{"compound": "AuGaGeSe4", "space_group": "I-4", "method": "PBEsol", "K_0 [GPa]": 39}
{"compound": "Mn2GeSe4", "space_group": "I-42m", "system": "-0.8% uniaxial strain along [001]", "method": "r2SCAN", "remark": "doubtful: it relaxed to a cell whose proportions differ from the given one's by over 8%", "electron effective mass [m_0]": 0.90}
{"compound": "Zr2HgGa", "space_group": "P4/mmm", "method": "PET-OMat-S (machine-learned potential)", "remark": "without LO-TO splitting", "highest optical phonon frequency at Γ [cm-1]": 207}
{"compound": "GeSn3TeSe3", "space_group": "Imma", "system": "Imma ordering, 42% unlike pairs", "method": "r2SCAN", "theoretical density [g/cc]": 6.019, "average nearest-neighbour interatomic distance [Å]": 2.898, "a [Å]": 8.517, "unit-cell parameter b [Å]": 8.539, "lattice parameter c [Å]": 12.04}
{"compound": "EuCuAs", "space_group": "P-62m", "method": "BEEF-vdW", "remark": "doubtful: it includes the strain energy of another functional's geometry", "formation enthalpy [eV atom⁻¹]": -0.7}
{"compound": "Ca3ScAu4", "space_group": "P4/mmm", "method": "PET-MAD-S 1.6 (machine-learned potential)", "softest optical mode frequency at q = 0 (negative if unstable) [cm-1]": 31.79}
{"compound": "Rb2PuO2Cl4", "space_group": "C2/m", "system": "(001) plane strained biaxially by +1.6%", "method": "r2SCAN", "net magnetic moment μ [μB per atom]": 0.2}
{"compound": "Mn3Cr5Fe3Si5", "space_group": "R3m", "system": "(0001) plane strained biaxially by -1.5%", "method": "PBEsol+DMFT", "largest paramagnetic-state d-shell local moment at long times [μB]": 2.320, "largest instantaneous d-shell magnetic moment [μB]": 2.792}
{"compound": "Ca3Al2S5Se", "space_group": "R3", "method": "r2SCAN", "electron effective mass [m_0]": 0.42}
{"compound": "Li3NbS2Se2", "space_group": "Cmm2", "system": "(100)-plane biaxial strain: +1.6%, cell clamped out of plane", "method": "r2SCANh", "computed lowest direct bandgap [eV]": 3.738}
{"compound": "LaPd4Ag", "space_group": "F-43m", "method": "OFR2", "formation enthalpy [eV atom⁻¹]": -0.5}
{"compound": "KYFeCl6", "space_group": "P312", "method": "PBEsol", "maximum spin magnetic moment on a single atom [μB]": 3.485}
{"compound": "Ta2SiSeTe", "space_group": "P3m1", "system": "ε_[1-100] = -2%, uniaxial", "method": "OFR2", "electronic density of states near the Fermi level (within about 0.2 eV) [states/eV per atom]": 0.267}
{"compound": "PdNb2Se6", "space_group": "C2/m", "method": "vdW-DF-cx", "electronic density of states near the Fermi level (within about 0.2 eV) [states/eV per atom]": 0.546}
{"compound": "gamma TiAl", "system": "+1% axial strain along [001] at fixed cross-section", "method": "HSE06", "electronic density of states near the Fermi level (within about 0.2 eV) [states/eV per atom]": 0.553, "average electron speed at the Fermi level [10⁵ m/s]": 5.418, "E_strained − E_unstrained [meV/atom]": 1.128, "uniaxial stress (+ tensile, − compressive) [GPa]": 2.154}
{"compound": "SrCaAg2O4", "space_group": "P-1", "method": "HSE06", "V/N [Å^3/atom]": 15}